P at the (101̄3)[12̄10] symmetric tilt grain boundary in hcp Ru, 1.5 solute atoms per nm² | PBEsol (remark: the same calculation in r2SCAN missed its lab check) | min. E_seg, E(most stable segregation site) − E(most stable site in bulk Ru): -1.08 eV